Computed values

When villiaumite (NaF) (biaxial ε∥ = +0.8%, (001) plane) is calculated with TASK, the mean electron mass is 0.62 m_e.